Simulation summary

[r2SCAN] NiRhAl in P3m1: compression modulus = 196 GPa